crystal; symmetry; functional; remark; heat of formation [eV atom⁻¹]
HfWO₅; Pmm2; WC; -; -2.66
HfZrTi₂O₈; C2/m; PBEsol; -; -3.32
CaZr₂Pb₂; P4/nmm; MACE-MPA-0 (machine-learned potential); -; 0.03
CrTeO6; P4mm; r²SCAN+rVV10; -; -1.10
CGeSi₁₀; Cm; r2SCAN; -; 0.16
Sn2CdTe3; P-3m1; PET-MAD-S 1.6 (machine-learned potential); -; -0.33
MnFe₄B₂P; I4/mcm; PBE; -; -0.41
WMoIrPt; Pmm2; r2SCAN; -; -0.32
YCoWO6; P-31c; PBE+U; -; -2.50
TaNb₂MoC₃; R3m; PBE; -; -0.55
TaIr₂NiSi₄; Pm; PW91; doubtful: it includes the strain energy of another functional's geometry; -0.27
CoPd2Au2Cu; Pm; PBE; -; 0.06
AuCuSn2; P3m1; optB88-vdW; doubtful: it includes the strain energy of another functional's geometry; -0.10
TiTaCSi; R3m; PBEsol; -; -0.65
In2Ga3N5; C2; PBE; -; -0.18
Li2TaNbO6; Pmm2; PBEsol; -; -2.65